compound & method & distance to the nearest Mg atom (at its lowest site) [Å] & height above the clean surface's outermost atom (at its lowest site) [Å] & magnitude of its Hirshfeld spin moment (at its lowest site) [μB] \\
\hline
Ge adatom on Mg(0001) & r²SCAN+rVV10 & 2.62 & 1.73 & 0.00 \\